SrGa5 in P6/mmm, (11-20) surface, 9.1 Å film by optB88-vdW (remark: doubtful) -> DOS within ~0.2 eV of EF 0.532 states/eV per atom
intermetallic Zr2Ga in #194 by HSE06 -> DOS within ~0.2 eV of EF 0.720 states/eV per atom
intermetallic Zr2Ta3Ir(10-10) surface in #194, 14.3 Å thick layer by TASK -> DOS within ~0.2 eV of EF 0.797 states/eV per atom
intermetallic CoNiCu(100) surface in #129, 4.9 Å thick layer by r2SCAN -> DOS within ~0.2 eV of EF 0.787 states/eV per atom, spin polarization near the Fermi level -57.74 %, maximum spin magnetic moment on a single atom 2.009 Bohr magnetons
intermetallic Y3Cu2Zn4(001) surface in #12, 15.1 Å thick layer by r2SCAN -> DOS within ~0.2 eV of EF 0.793 states/eV per atom
Ti3VAl2N2 in P3m1, (11-20) surface, 7.3 Å film by r2SCAN -> DOS within ~0.2 eV of EF 0.600 states/eV per atom
zirconium gallium carbide Zr2GaC in #160, (11-20) face, 8.2 Å thick layer by PBEsol -> DOS within ~0.2 eV of EF 0.590 states/eV per atom
Ti2WRh in P4/mmm, (110) surface, 4.4 Å film by HSE03 -> DOS within ~0.2 eV of EF 0.999 states/eV per atom
barium platinum silicide BaPt4Si4 in #87, (100) face, 8.4 Å thick layer by optPBE-vdW -> DOS within ~0.2 eV of EF 0.336 states/eV per atom
intermetallic Pt7Cu4(010) surface in #2, 9.2 Å thick layer by HSE06 -> DOS within ~0.2 eV of EF 0.542 states/eV per atom
intermetallic Co2PtNi3Al6(100) surface in #10, 18.3 Å thick layer by PBEsol -> DOS within ~0.2 eV of EF 0.488 states/eV per atom, spin polarization near the Fermi level 0.89 %, maximum spin magnetic moment on a single atom 0.529 Bohr magnetons
intermetallic Rh3NiGa2 in #164 by HSE06 -> DOS within ~0.2 eV of EF 0.180 states/eV per atom, spin polarization near the Fermi level -13.81 %, maximum spin magnetic moment on a single atom 1.374 Bohr magnetons
barium ruthenium phosphide BaRuP in #129, (100) face, 6.0 Å thick layer by HSEsol+SOC -> DOS within ~0.2 eV of EF 0.487 states/eV per atom
Ba5Ca in Amm2, (110) surface, 9.1 Å film by HSE06 -> DOS within ~0.2 eV of EF 1.244 states/eV per atom
intermetallic Sc3Zn2Ga(11-20) surface in #164, 7.0 Å thick layer by r2SCAN -> DOS within ~0.2 eV of EF 0.792 states/eV per atom
α-Sr2VO4(100) surface, 7.6 Å thick layer by vdW-DF -> DOS within ~0.2 eV of EF 0.250 states/eV per atom, spin polarization near the Fermi level 74.14 %, maximum spin magnetic moment on a single atom 1.239 Bohr magnetons